DFT results

Ag2In2Se3S (C2) / r²SCAN+rVV10 / EFG Vzz (S) -8.08 ×10²¹ V/m² / asymmetry parameter of the electric field gradient at S 0.49 / modulus of the sulfur nuclear quadrupole coupling e²Qq/h 13.6 MHz / S NQR frequency ν_NQR (highest line) 7.05 MHz
PtRu (R-3m) / r2SCAN / unscreened Drude plasma frequency ħω_p 7.86 eV / minimum Drude plasma frequency over polarization directions 5.11 eV / plasmonic figure of merit −ε′/ε″ at 633 nm 1.0 / fraction of incident sunlight absorbed by an opaque specimen 20 % / visible transmittance T_vis at a film thickness of 10 nm 10 % / energy width ΔE of the hyperbolic window 0.00 eV
CsRbAu2ZrTe4 (P2) / r²SCAN+rVV10 shifted to the HSE06 gap / computed absorption onset energy minus bandgap 0.33 eV / direct optical absorption onset E_onset at 10 μm⁻¹ 2.39 eV / α at 589 nm (direct transitions only) 0.00 per μm / photovoltaic efficiency limit of a 0.5 μm film from direct optical transitions 16.1 %
PuRbTeBr2 (Cmcm) / r²SCAN+rVV10 / site-projected magnetic moment of Pu 4.80 Bohr magnetons / site-projected magnetic moment of Te -0.11 Bohr magnetons